DFT results

surface reaction CCHCHCHCC(ads) + O(ads) → CCCHCHCC(ads) + OH(ads) on Rh(100) / optB88-vdW//rev-vdW-DF2 (remark: the same calculation in rev-vdW-DF2 missed its lab check) / barrier height from the separately adsorbed reactants: 1.55 eV
the gas-phase ligand exchange YCl3 + SiH(CH3)3 → YHCl2 + SiCl(CH3)3 / r2SCAN-D4//ωB97X-D3(BJ) (remark: not checked against measurements) / H(products) − H(reactants) at 298 K: 121.0 kJ/mol
protonolysis reaction HfCl3I(g) + HI(g) → HfCl2I2(g) + HCl(g) / transition-state theory with Eckart tunneling on ωB97M-V//ωB97X-D3(BJ) (remark: this method missed its lab check on rates) / common logarithm of the limiting high-pressure reaction probability per collision at 100 °C: -10.0 / common logarithm of the limiting high-pressure reaction probability per collision at 200 °C: -8.6 / common logarithm of the limiting high-pressure reaction probability per collision at 300 °C: -7.7 / common logarithm of the limiting high-pressure reaction probability per collision at 400 °C: -7.1
CoCl2(10-14) with one added CoCl2 unit, reaction Co(acac)2* → Co(acac)2(g) at the added Co atom (originally bonded to 4 Cl), 1.49 nm² cell / r2SCAN+rVV10 (remark: not checked against measurements; another spin state is close in energy) / energy change on desorption of the etch product: 1.52 eV
Mo/o-Hf0.5Zr0.5O2/Mo stack in short circuit ((001)-oriented Pca2_1 film, (110)-oriented metal), 8-cation-plane ordered-alloy film, bcc Mo electrodes strained to the film's in-plane lattice, abrupt monodomain model, P referenced to cubic fluorite, top electrode's interfacial plane replaced by Ti / LDA on r2SCAN+rVV10 geometries (remark: not checked against measurements; a band edge is near the Fermi level in r2SCAN+rVV10, so carriers may spill into the film; electrons in the film probably pin an interface's barrier) / Φ_Bn(P↑) − Φ_Bn(P↓), averaged over both interfaces: -0.39 eV
PtO(CH2CHCH2)(a) → Pt(CH2CHCH2)(a) + O(a) on the Pt(111) facet / r2SCAN+rVV10//rev-vdW-DF2 (remark: this method puts whole depositions too far uphill) / reaction energy relative to isolated adsorbed species, without coadsorbate interactions: -0.60 eV
Ti4Ca5O13 (Cmc2_1) / DFT (PBEsol) (remark: the same calculation in r2SCAN+rVV10 missed its lab check; a very soft mode makes the permittivity uncertain along one axis; functionals disagree over twofold along one direction; the cell is polar, so this may be a frozen ferroelectric's response) / static dielectric constant ε_0 (at 0 K): 305.0
elementary step AlCl3* → AlCl2* + Cl* on the Al termination of Al3Ta(110) at 5.7 nm⁻² I precoverage, A = 1.4 nm² / rev-vdW-DF2 (remark: this method missed its lab check on clean surfaces' barriers; it binds differently on the clean surface) / change in transition-state energy from the clean surface, with both energies relative to the gas: 1.24 eV